{"compound": "Sc3Au2Zn9", "space_group": "Immm", "method": "DFT-r2SCAN", "formation enthalpy [eV/atom]": -0.37}
{"compound": "Tl2TiW3O12", "space_group": "R-3m", "method": "DFT-r2SCAN", "formation enthalpy [eV/atom]": -2.28}
{"compound": "Ti3NbB4", "space_group": "Pm", "method": "DFT-r2SCAN", "formation enthalpy [eV/atom]": -0.89}
{"compound": "Zn3GeTe2F6", "space_group": "C2", "method": "DFT-r2SCAN", "formation enthalpy [eV/atom]": -1.91}
{"compound": "Zr3TaTe8", "space_group": "R-3m", "method": "r2SCAN+rVV10", "formation enthalpy [eV/atom]": -0.86}
{"compound": "NaCeCu2Cl8", "space_group": "P-1", "method": "r2SCAN+U", "formation enthalpy [eV/atom]": -1.53}
{"compound": "VMoRhIr", "space_group": "Pmmm", "method": "DFT-r2SCAN", "formation enthalpy [eV/atom]": -0.36}
{"compound": "Rb2AgSnBr5", "space_group": "Cmc21", "method": "r2SCAN+rVV10", "formation enthalpy [eV/atom]": -1.27}
{"compound": "K2PtPuO6", "space_group": "Fm-3m", "method": "DFT-r2SCAN", "formation enthalpy [eV/atom]": -1.88}
{"compound": "TiNi6Ge", "space_group": "P4/mmm", "method": "DFT-r2SCAN", "formation enthalpy [eV/atom]": -0.34}
{"compound": "Ni8Al2Sn", "space_group": "C2/m", "method": "DFT-r2SCAN", "formation enthalpy [eV/atom]": -0.28}
{"compound": "La2NiPt3As4", "space_group": "P-4m2", "method": "DFT-r2SCAN", "formation enthalpy [eV/atom]": -0.99}
{"compound": "NiAu3Bi8", "space_group": "R-3", "method": "r2SCAN+rVV10", "formation enthalpy [eV/atom]": 0.01}
{"compound": "BaAl5", "space_group": "P6/mmm", "method": "DFT-r2SCAN", "formation enthalpy [eV/atom]": -0.16}
{"compound": "C6H2PO2F5", "space_group": "P21", "method": "r2SCAN+rVV10", "formation enthalpy [eV/atom]": -0.96}
{"compound": "strontium metavanadate (SrV2O6)", "space_group": "C2/m", "method": "DFT-r2SCAN", "formation enthalpy [eV/atom]": -2.79}
{"compound": "Ce4US10", "space_group": "I4/m", "method": "DFT-r2SCAN", "formation enthalpy [eV/atom]": -1.99}
{"compound": "SrTh(BO3)2", "space_group": "R-3", "method": "DFT-r2SCAN", "formation enthalpy [eV/atom]": -3.25}
{"compound": "Na3GdI6", "space_group": "C2", "method": "r2SCAN+rVV10", "formation enthalpy [eV/atom]": -1.51}
{"compound": "Li3Cr2(CO3)2(PO4)2", "space_group": "P1", "method": "r2SCAN+U", "formation enthalpy [eV/atom]": -2.18}
{"compound": "TiV2Cu", "space_group": "P4mm", "method": "DFT-r2SCAN", "formation enthalpy [eV/atom]": -0.01}
{"compound": "LaCo3Si7", "space_group": "R-3c", "method": "DFT-r2SCAN", "formation enthalpy [eV/atom]": -0.37}
{"compound": "Sr4SbP2", "space_group": "I-42d", "method": "r2SCAN+rVV10", "formation enthalpy [eV/atom]": -1.20}
{"compound": "Zr3WMn8", "space_group": "P1", "method": "DFT-r2SCAN", "formation enthalpy [eV/atom]": -0.05}